Computed values

| Formula | Case | Method | Remark | Result |
|---|---|---|---|---|
| a-SiO$_{2}$ with an OH site density of 4.1 sites/nm² | reaction O-H* + RuO4 → O-RuO3(OH)* at a full inhibitor layer of acetic acid (bound by AcOH + OH* → C2H3O2* + H2O; 3.4 per nm²), less one molecule per cell,, surface cell area 1.45 nm², p = 10 Pa | transition-state theory on r2SCAN+rVV10 | not checked against measurements; one patch of a glass that a learned potential made; the product can fall back, so it assumes a further step that takes 1 s; the slab has a lower form; with estimated vibrations | log10 of the site-normalized net reaction rate in s⁻¹ at 150 °C, with competing channels neglected -19.7; log10 of the site-normalized net reaction rate in s⁻¹ at 250 °C, with competing channels neglected -18.3; log10 of the site-normalized net reaction rate in s⁻¹ at 350 °C, with competing channels neglected -17.3 |
| bare Ru(0001) | reaction HfCp(NMe2)3 → Hf(C5H5)(NMe2)2* + NMe2* (HfCp(NMe2)3 = (cyclopentadienyl)tris(dimethylamido)hafnium) at a full inhibitor layer of butylphosphonic acid (bound by BuPO3H2 → PC4H10O3* + ½ H2; 5.7 per nm²), 1.57 nm² cell, gas at 10 Pa | transition-state theory on optB88-vdW//r2SCAN+rVV10 | not checked against measurements; a surface atom is drawn up, over an unknown barrier; from a constrained structure, not a true saddle; the final products' energy is unknown; the reference layer relaxed to a lower form; the top may be a constrained point on the way into the layer; with estimated vibrations | log10 of the site-normalized net reaction rate in s⁻¹ at 150 °C, with competing channels neglected -71.5; log10 of the site-normalized net reaction rate in s⁻¹ at 250 °C, with competing channels neglected -59.2; log10 of the site-normalized net reaction rate in s⁻¹ at 350 °C, with competing channels neglected -50.8 |
| (0001) surface of β-Si$_{3}$N$_{4}$ with 6.0 OH and 6.0 NH groups per square nanometre | reaction O-H* + HfCp2Cl2 → O-Hf(C5H5)Cl2* + CpH (HfCp2Cl2 = dichlorobis(cyclopentadienyl)hafnium), surface cell area 1.50 nm², p = 10 Pa | transition-state theory on HSE06-D3(BJ)//r2SCAN+rVV10 | r2SCAN+rVV10 missed its lab check on sticking probabilities; the slab has a lower form; with estimated vibrations | log10 of the site-normalized net reaction rate in s⁻¹ at 150 °C, with competing channels neglected -11.1; log10 of the site-normalized net reaction rate in s⁻¹ at 250 °C, with competing channels neglected -9.2; log10 of the site-normalized net reaction rate in s⁻¹ at 350 °C, with competing channels neglected -7.9; log10 of the site-normalized net reaction rate in s⁻¹ at 450 °C, with competing channels neglected -6.9 |